Simulation summary

| Crystal | Symmetry | System | Theory | Remark | Result |
|---|---|---|---|---|---|
| cubic Cd4TeSe3 | P-43m | cadmium diffusion via vacancies, ion charge: 2, path: the easiest | HSE06 on a learned potential's paths | - | migration barrier 0.85 eV |
| La2O3 (lanthanum oxide) | - | boron hopping between interstitial positions, hexagonal, triply positive | RPA+ on HSE06's orbitals | The lowest form's or the saddle's largest moves, in the smaller cell and then in HSE06, add up to over 0.8 Å, so HSE06's value is less sure; this method missed its lab check | migration barrier (within the (0 0 1) plane) 1.23 eV |
| hexagonal Hf4Al3 | P6/mmm | Va_Hf× defect, in the hafnium-rich limit, 2e position at fractional coordinates 0, 0, 0.24 | DFT (r2SCAN) | - | defect formation energy 2.8 eV |
| orthorhombic CaPdIn | Pnma | isolated Sb solute atom | DFT (r2SCAN) | it replaces In | heat of solution at saturation 0.48 eV; change of volume 0.3 Å³ per solute atom |
| (001) monoclinic Ag2In2Te3S surface | C2 | top layer a half-occupied layer of Te, then Ag, from the bulk band edges | hybrid DFT (HSE06) | - | ionization potential 5.8 eV |
| (0001) trigonal Bi2Mg4O9 surface | P-3c1 | top layer Mg, then 3 O | DFT (r2SCAN) | - | outer atoms move out from slab middle (Mg) -0.58 Å |
| monoclinic RhSbP | P2_1/c | N_P defect, optimal growth conditions for forming the defect | r2SCAN with HSE06 band edges | - | formation energy with Fermi level in mid gap 3.24 eV |
| (11-21) hexagonal CaPdPb surface | P-62m | top layer 2 Pd, then 2 Ca and, on the other side, top layer Pd, then Pb | DFT (r2SCAN) | - | mean surface energy 0.74 J/m²; mean tensile surface stress averaged over directions 1.0 N/m |